Calculated properties

According to PET-OMat-S (machine-learned potential), Bi2Ca6Pd (space group P-62m, hexagonal) has a ΔH_f of -0.64 eV atom⁻¹.
According to PBEsol+DMFT, a neutral missing nickel atom (V_{Ni}) (site 1 of 3) in Ca2InNi4Sb3 (space group P-4m2, tetragonal) (cell size N_atoms = 30) has a maximum long-time d-shell magnetic moment in the paramagnetic phase of 0.095 Bohr magnetons and a maximum instantaneous local moment of a d shell of 0.962 Bohr magnetons.
According to DFT (PBEsol), Cu2AgInTiSe4 (space group P-42m) has an atomic volume of 24.4 Å³/atom.
At the HSEsol level, a nanosheet of H2S2Sr (space group P-3m1, trigonal) (thickness of 4 layers) shows a computed energy band gap of 4.69 eV.
At the DFT (PBEsol) level, CaCuLaTe3 (space group P21/m, monoclinic) shows a VRH shear modulus G of 13.47 GPa, an E_Hill of 35.98 GPa, a Hill-averaged Poisson ratio of 0.336, an isotropic aggregate V_P of 3.091 km/s and an aggregate shear-wave velocity V_S of 1.537 km/s.
According to DFT (PBEsol), Ni substituting for Au in LaAu2ZnAl2 (space group C2/m) (1 in 8) has an electronic density of states near the Fermi level (within about 0.4 eV) of 0.521 states/eV per atom.
At the SevenNet-0 (machine-learned potential) level, Bi2CaNbO8 (space group Cmmm, orthorhombic) shows a ΔH_f of -1.78 eV atom⁻¹.
At the r²SCAN+D3(BJ) level, a neutral Se vacancy (site 4 of 4) in Sc2GeSe4 (space group R3m) (28-atom cell) shows an average outward displacement of the defect's nearest neighbors of -0.016 Å and a maximum change in position of a host atom of 0.299 Å.